Simulation summary

At the r²SCAN level, the (100) surface of Ti4InGa (C2/m) (13.5 Å film) shows a work function of 3.85 eV.
At the HSE level, a neutral vacant Zn site (site 4 of 4) in Cd2Zn4S5Se (Cm) (cell size N_atoms = 36) (remark: doubtful: the run may have ended in a false, metastable or unconverged electronic or spin state) shows a calculated largest E_g near the Fermi energy of 1.874 eV and a calculated energy gap between occupied and unoccupied states of 0.000 eV.
At the HSE level, a (110)-oriented film of Ba2AuP (thickness t ≈ 8 Å (ordered-cell indices), As substitution at the outermost P sites) shows an E_vac − E_VBM of 3.11 eV.
In experiments on ZnS (P63mc), the band gap is 3.91 eV (2H, 2 K, gap at Gamma). According to DD-RSH-CAM, wurtzite ZnS (P6_3mc) has a calculated largest E_g near the Fermi energy of 4.242 eV and a calculated energy gap between occupied and unoccupied states of 4.242 eV.